Computed values

At the r2SCAN, of the electrons alone, at long wavelengths level, Mg1 O4 Zn3 (space group No. 8) shows an optical anisotropy Δn of 0.016 and a n of 1.953.

At the HSE06, on the structure from r2SCAN+rVV10, of the electrons alone, at long wavelengths level, K2MnBr5 (space group I4mm) shows an optical anisotropy Δn of 0.337 and a n of 2.002.

At the r2SCANh, of the electrons alone, at long wavelengths level, defect chalcopyrite mercury gallium telluride shows an optical anisotropy Δn of 0.029 and a n of 3.016.

According to r2SCAN, of the electrons alone, at long wavelengths, t-lanthanum vanadate has an optical anisotropy Δn of 0.206 and a n of 1.978.

At the r2SCAN, of the electrons alone, at long wavelengths level, Mg3 Mo1 O6 (space group No. 146) shows an optical anisotropy Δn of 0.023 and a n of 2.066.

At the HSE06, of the electrons alone, at long wavelengths level, Ge1 Mg6 O8 (space group No. 225) shows an optical anisotropy Δn of 0.000 and a n of 1.716.

According to HSE06, on the structure from r2SCAN+U, of the electrons alone, at long wavelengths, Cr1 Fe3 O8 Zn2 (space group No. 166) has an optical anisotropy Δn of 0.013 and a n of 2.156.

At the r2SCAN, of the electrons alone, at long wavelengths level, zinc-blende aluminum arsenide (space group No. 216) shows an optical anisotropy Δn of 0.000 and a n of 2.864. In the lab, it shows a refractive index of 3.2 (zincblende, 298 K).

According to r2SCAN, of the electrons alone, at long wavelengths, Ba2HfO4 (space group I4/mmm) has an optical anisotropy Δn of 0.026 and a n of 2.018.

At the r2SCANh, of the electrons alone, at long wavelengths level, Cu1 Ga1 S1 Te1 (space group No. 9) shows an optical anisotropy Δn of 0.029 and a n of 2.904.

According to PBE0, of the electrons alone, at long wavelengths, Na2 Nb1 O12 P1 Si2 Ti1 (space group No. 9) has an optical anisotropy Δn of 0.014 and a n of 1.758.

According to HSEsol, of the electrons alone, at long wavelengths, As1 In1 S4 (space group No. 82) has an optical anisotropy Δn of 0.043 and a n of 2.260.

According to PBE0, of the electrons alone, at long wavelengths, scandium(III) oxide (Sc₂O₃) (space group No. 167) has an optical anisotropy Δn of 0.061 and a n of 2.001. Experimentally, Sc2O3 (Ia-3) has a refractive index of 1.91.

According to r2SCAN0, of the electrons alone, at long wavelengths, In1 O6 Y3 (space group No. 206) has an optical anisotropy Δn of 0.000 and a n of 1.872.

According to r2SCAN, of the electrons alone, at long wavelengths, N2 O1 Ti1 Zn2 (space group No. 36) has an optical anisotropy Δn of 0.282 and a n of 2.422.

At the HSE06, of the electrons alone, at long wavelengths level, Rb2As3 (space group Fmmm) shows an optical anisotropy Δn of 0.372 and a n of 2.213.